H abstraction, Mo((CH3)3CN)2(N(CH3)2)2(ads) → Mo((CH3)3CN)2(CH3NCH2)(N(CH3)2)(ads) + H(ads), on Mo(321) with 5.4 Al atoms/nm² preadsorbed, 1.67 nm² of surface per periodic cell by RPBE//rev-vdW-DF2 (remark: the clean surface's value is doubtful) → ΔEa,app (covered − clean), with gas-phase reference states 1.30 eV
Si3Ge (P-4m2) with Ga on 0.694% of the Si sites (2.5×10²⁰ cm⁻³), ordered alloy, periodic array of neutral dopants, site beside 2 Si and 2 Ge, at the undoped r2SCAN lattice, site symmetry mm2, no spin-orbit coupling by r²SCAN (remark: not checked against measurements; another form is close in energy, and other methods may prefer it) → number of free holes contributed by each dopant atom 1
monoclinic Ga2O3, carbon-on-oxygen substitution paired with a calcium-on-gallium substitution (C_O–Ca_Ga), charge 0, spin 1/2, on the O site with 3 Ga at a mean 1.91 Å and the Ga site with 6 O at a mean 2.00 Å, about C1 symmetry, nucleus: Ca with 5 O at 2.16 to 2.34 Å and 1 C at 2.58 Å, part of the defect, 2.58 Å from the atom with the most spin by HSE06 (remark: the isotropic part lacks core polarization) → ⁴³Ca hyperfine tensor eigenvalue of smallest absolute value -16.7 MHz, principal ⁴³Ca hyperfine coupling of middle magnitude -16.8 MHz, Ca-43 hyperfine principal value with the largest modulus -24.7 MHz
amorphous Al2O3/bixbyite In2O3(001) interface with one nearby O atom replaced by C, distance from interface 1 into the amorphous Al2O3: 0.4 Å by HISS (remark: one site in one model; the defect moves or rebonds away from this site; includes a wider rearrangement of the stack; the same calculation in HSE06 missed its lab check) → +6/+4 transition level above the VBM of bixbyite In2O3 2.18 eV
Ni2Si (space group Pnma), free-standing 0.92 nm thick (010) film, 5 atomic layers by PBEsol on rescaled r2SCAN geometries → density of states at the Fermi level 0.574 states/(eV atom)
interstitial H near the HfO2/In-terminated InAs(001) interface, 1.3 Å into the InAs from interface 1, the upper cation-terminated (001) face of InAs against HfO2, bonded to 1 O at charge +1, bonded to 1 O at charge -1 by HSE06 (remark: one site in one model) → total spin moment in charge state 0 1 μB, shortest bond length of the H atom, to As, charge state 0 1.551 Å, IAO-based partial atomic charge on H at total charge 0 -0.02 e, Hirshfeld spin population of the most spin-polarized atom, In, charge state 0 0.32 μB
tetragonal (P42/nmc) Hf0.5Zr0.5O2 with Al on 3.12% of the cation sites and H on 1.56% of the anion sites, stress-free, one quasi-random Zr16Hf15AlO63H cell by r2SCAN+rVV10 → mean qB(Al) 2.58 e, mean qB(Hf) 2.73 e, mean qB(Zr) 2.69 e, mean qB(O) -1.37 e, mean qB(H) -0.62 e
Si interstitial embedded within the layer of free-standing monolayer WSi2N4 by HSE06 (remark: the same atoms are lower as another defect; not checked against measurements) → binding energy of the free neutral atom to the sheet (positive if bound) -4.25 eV
α-Al2O3 (0001) (hydroxylated, bridging OH: 15.3 nm⁻²), N atom (in a molecule with no bond to the surface; bonded to H, C and Si; donating an H bond to O) of intact adsorbed SiH2(NHtBu)2, coverage 0.73 × 10¹⁴ cm⁻² by r2SCAN ΔSCF on r2SCAN+rVV10 geometries (remark: not checked against measurements) → core-level N 1s binding-energy shift (relative to N bonded to H, C and Si in gaseous SiH2(NHtBu)2) -1.10 eV, initial-state part of the N 1s shift (relative to N bonded to H, C and Si in gaseous SiH2(NHtBu)2) -0.21 eV, final-state (screening) part of the N 1s shift (relative to N bonded to H, C and Si in gaseous SiH2(NHtBu)2) -0.89 eV
baddeleyite (ZrO2), carbon-on-oxygen substitution paired with a scandium-on-zirconium substitution (C_O–Sc_Zr), charge +1, spin 1, on the O site with 3 Zr at a mean 2.09 Å, about C1 symmetry, nucleus: O with 4 Zr at 2.12 to 2.33 Å, 2.59 Å from the atom with the most spin by HSE06 → ¹⁷O principal hyperfine coupling constant (smallest in magnitude) -8.44 MHz, ¹⁷O HFC principal value Aii (second largest in magnitude) -8.59 MHz, ¹⁷O A-tensor eigenvalue of largest magnitude -16.8 MHz, core-polarisation term of the isotropic ¹⁷O HFCC 1.84 MHz
reaction Ti(C6H6)2* → Ti(cyclo[CCHCHCHCHCH])(C6H6)* + H* on Si-terminated C54-TiSi2(111) precovered with 5.5 I per nm², 1.82 nm² of surface per periodic cell by optB88-vdW//rev-vdW-DF2 (remark: the same calculation in rev-vdW-DF2 missed its lab check on clean surfaces' barriers; the barrier may be too low, as DFT didn't follow the whole path; any barrier to entering the layer is left out) → transition-state energy referenced to the vapor-phase reactant -0.50 eV
reaction Ni(dmap)2(g) + 2 Al(C2H5)3(g) → Ni(s) + 2 Al(C2H5)2(dmap)(g) + 2 C2H4(g) + H2(g), dmap: 1-dimethylamino-2-propoxide by ωB97M-V with measured sublimation enthalpies (remark: this method missed its lab check) → enthalpy of reaction at 298 K -2.88 eV
monoclinic HfO2, titanium-on-hafnium substitution paired with a vacant oxygen site (Ti_Hf–Va_O), O sublattice position coordinated by 3 Hf atoms, mean separation 2.08 Å, total spin magnetization 1 μB (charge state +1), 2 μB (charge state 0) by HISS (remark: this method missed its lab check) → (+/0) CTL above the VBM 4.77 eV, (+/0) CTL below the CBM 1.80 eV
GaN, iron-on-gallium substitution paired with a tin-on-gallium substitution (Fe_Ga–Sn_Ga), M_tot = 5 μ_B at q = +1, M_tot = 4 μ_B at q = 0, metastable state at q = 0 by HSE06 + one-dimensional multiphonon theory (remark: other routes probably dominate; such values missed their lab check badly, and real capture can be far faster) → direct nonradiative multiphonon electron capture cross section at room temperature, initial charge state +1 4.8e-16 cm², direct nonradiative multiphonon electron capture cross section at T = 150 K, initial charge state +1 8.2e-16 cm², direct nonradiative multiphonon electron capture cross section at T = 450 K, initial charge state +1 4.1e-16 cm², direct multiphonon electron capture coefficient at room temperature for the defect in charge state +1 1.3e-08 cm³/s, Ea of the electron capture cross section around 300 K, defect initially in charge state +1 -0.01 eV
Si-O bond breaking by H3PO4(aq) in SiO2 modeled as a SiF3-OSi(OH)3 cluster, extra explicit waters: 4, etchant: 1 M, mechanism: associative by ωB97M-V/SMD//B3LYP-D4 (remark: this method missed its lab check) → electronic energy of INT3 (adduct) relative to the separated reactants -65.2 kJ mol⁻¹, electronic energy of TS4 (H transfer) relative to the separated reactants -46.1 kJ mol⁻¹, electronic energy ΔE of the fourth reaction intermediate (adduct) referenced to infinitely separated reactants -44.5 kJ mol⁻¹, electronic energy of the product complex relative to the isolated reactants -59.7 kJ mol⁻¹
TaP (space group I4_1md, No. 109), suspended (001)-oriented film, 1.14 nm in thickness,, 8-atomic-layer slab, asymmetric termination, ordered N adsorption on the Ta-terminated top side at a coverage of 9 × 10¹⁴ atoms/cm² by r²SCAN (remark: not checked against measurements; for the clean film: magnetic here, unlike the bulk, perhaps spuriously) → nitrogen adsorption energy ΔE_ads per adatom (referenced to ½ N2, negative if favorable, without zero-point correction) -1.16 eV
non-polar orthorhombic (Pbcn) HfO2 with Y on 6.25% of the cation sites and H on 3.12% of the anion sites, stress-free, one quasi-random Hf30Y2O62H2 cell by r2SCAN+rVV10 (remark: not checked against measurements) → shortest pseudocubic lattice parameter 4.944 Å, second-longest pseudocubic lattice parameter 5.199 Å, longest pseudocubic lattice constant 5.674 Å
reaction Co(cyclo[CCHCHCHCH])(CO)2* → Co(CO)2* + cyclo[CCHCHCHCH]* on Co/Si-terminated CoSi2(110) by rev-vdW-DF2 → length of the breaking Co-C bond in the transition state 3.38 Å, magnitude of the TS imaginary frequency with the slab atoms held fixed 66 cm^-1, net adsorbate charge at the transition state from Bader analysis -1.48 e, zero-point energy correction to the forward activation energy -0.04 eV
A-La2O3, nitrogen-on-oxygen substitution paired with a strontium-on-lanthanum substitution (N_O–Sr_La), charge +3, spin 1/2, on the O site with 4 La at a mean 2.39 Å, about C1 symmetry, nucleus: La with 7 O at 2.34 to 2.78 Å, 3.78 Å from the atom with the most spin, mean of 2 alike by PBEsol on HSE06 geometries (remark: the isotropic part lacks core polarization) → isotropic hyperfine constant a_iso of ¹³⁹La 15.9 MHz, b(¹³⁹La) (A∥ = a_iso + 2b) 3.20 MHz
Si (space group Fd-3m, No. 227), Ru substituting for Si at an undissociated screw dislocation, Burgers vector 1/2⟨110⟩, line along ⟨110⟩, core structure: glide set, reconstructed with a double period, one defect per 15.4 Å of line by r²SCAN (remark: this method missed its lab check) → defect–dislocation binding energy for q = 0, positive for attraction 0.16 eV
boundary diffusion of Zr in hcp Ru along the (10-11)[1-210] symmetric tilt boundary by PBEsol (remark: the same calculation in r2SCAN missed its lab check) → Q along [1-210] (formation + migration) 3.94 eV, Q along [10-1-2] (formation + migration) 4.86 eV, minimum activation energy over directions, referenced to bulk diffusion -1.09 eV, Ea,gb(min) − Ea,bulk + ΔE_seg -1.70 eV
Ir self-diffusion along the coincidence interface of Ir(111) with bcc Ta(110), surface cell ratio 6:5, misorientation 19.5°, Ta strain ε1 = 0.8%, ε2 = -1.3% by RPBE (remark: the same calculation in r2SCAN missed its lab check; an idealized interface; metastable, as the host can rebuild around the defect; the defect probably lies lower away from the interface) → energy of formation of an Ir self-interstitial 2.68 eV
addition channel of the gas-phase VOCl3 + SiH2Cl2 reaction leading to V(SiH2ClO)Cl4 by PBE0-D3(BJ)//ωB97X-D3(BJ) (remark: not checked against measurements) → heat of reaction ΔH at 298 K 58.9 kJ mol⁻¹
amorphous mixed oxide of indium, gallium and zinc in the atomic proportions 1:4:1, O atom (bonded to 1 In and 2 Ga; 3.40 Å from the defect) at an O vacancy (charge 0; the missing O was bonded to 1 In and 2 Ga; nearest metals In at 1.2 Å, Ga at 1.6 Å, Ga at 3.2 Å, Ga at 3.3 Å and Ga at 3.4 Å) by HSE06 on r2SCAN geometries (remark: such values missed their lab check; a learned potential made the glass; includes a lasting rearrangement of the glass; the sign means little, as η is near 1) → C_Q(¹⁷O) 4.21 MHz
amorphous phase of WO3, reaction W-O + NH3 → W-NH2 + H-O of one molecule with one W-O bond, at a typical W–O–W linkage of 109°, breaking bond 1.93 Å, target W bonded to 6 O, leaving O to 2 W by rev-vdW-DF2 on r2SCAN+rVV10 geometries (remark: not checked against measurements; a learned potential made the glass; its cells are open ones, with large voids; the search is unsure in glasses with a metal) → ΔE(free molecule + empty glass → pre-reaction complex) -0.74 eV
reaction Ir(C2H4)2(Cp)* → Ir(C2H4)(Cp)* + C2H4* on Ir(111) by harmonic transition-state theory on RPBE//rev-vdW-DF2 (remark: an adsorbate's ring lies on the surface, and has nearly left its metal; only an estimate, as no saddle converged) → log10 of the reverse rate constant in s⁻¹ at 300 °C, per site at unit coverages -9.6
(101) surface of α-cristobalite SiO2 with 4.9 Q³ silanols/nm², band of the Si-O stretch of O bonded to Hf and Si (mixed with the Hf-O stretch of O bonded to Hf and Si; one mode per cell) at the reacting site after the step O-HfBr3* + H → O-HfBr2* + HBr (earlier: HfBr4 binds at O-H and loses Br as HBr), cell covering 1.6 square nanometres by rev-vdW-DF2 (remark: not checked against measurements; the product may have lower forms) → IR intensity per cell from the dynamic dipole normal to the surface 280 km/mol
Ge, substitutional aluminum atom paired with a substitutional nitrogen atom (Al_Ge–N_Ge), at the measured lattice, charge -1, spin 1/2, about Cs symmetry, nucleus: Ge with 4 Ge at 2.45 Å, 4.06 Å from the atom with the most spin by r2SCAN on HSE06 geometries (remark: this charge is never the stable one) → integrated spin magnetization in the atom's Voronoi volume 0.031 electrons
AlN, gallium-on-aluminum substitution paired with a vacant nitrogen site (Ga_Al–Va_N), charge +2, spin 1/2, about Cs symmetry, nucleus: Al with 3 N at 1.83 to 1.84 Å, 3.39 Å from the atom with the most spin, mean of 2 alike by HSE06 (remark: the isotropic part lacks core polarization) → ²⁷Al isotropic hyperfine coupling constant 40.2 MHz, ²⁷Al anisotropic hyperfine constant b (A∥ = a + 2b) 10.8 MHz
fluorinated monoclinic HfO2(-111), with 18.3 F per nm², reaction Hf* + 4 F* + 2 Ga(NMe2)3(g) → Hf vacancy + HfF2(NMe2)2(g) + 2 GaF(NMe2)2(g) at a top Hf atom (originally bonded to 6 F; already out on the surface, 6.3 Å from its lattice site), in a rebuilt form of the surface, 1.31 nm² cell by ωB97M-V//r2SCAN+rVV10 (remark: r2SCAN+rVV10 missed its lab check on which materials etch; the surface has many rebuilt forms, and lower ones may exist; the surface is metastable, as it has a lower form) → overall reaction energy per atom removed 3.44 eV
amorphous In-Zn oxide (In:Zn = 1:5), O atom (bonded to 4 Zn; 3.15 Å from the defect) at an O vacancy holding one H (charge +1; as H on metal; the missing O was bonded to 4 Zn; nearest metals Zn at 1.9 Å, Zn at 2.0 Å, Zn at 2.2 Å, Zn at 2.3 Å and Zn at 2.7 Å) by r²SCAN (remark: not checked against measurements; a learned potential made the glass; without the cell's charged background, about 0.2 eV higher per unit of positive charge; with the core hole its sign may differ) → initial-state O 1s core-level binding energy shift relative to the O average in the defect-free film 0.15 eV, defect-induced initial-state shift in the O 1s binding energy of the same atom 0.08 eV
the gas-phase abstraction Cu(acac)2 + NH2 → Cu(CH3C(O)CHC(CH2)O)(acac) + NH3, acac: acetylacetonate by ωB97M-V//ωB97X-D3(BJ) (remark: this method missed its lab check on transition metals' reaction enthalpies) → heat of reaction ΔH at 298 K -51.1 kJ mol⁻¹, reaction Gibbs energy ΔrG at 100 °C and 1 bar -52.7 kJ mol⁻¹, reaction Gibbs energy ΔrG at 200 °C and 1 bar -53.4 kJ mol⁻¹, reaction Gibbs energy ΔrG at 300 °C and 1 bar -54.2 kJ mol⁻¹, reaction Gibbs energy ΔrG at 400 °C and 1 bar -55.1 kJ mol⁻¹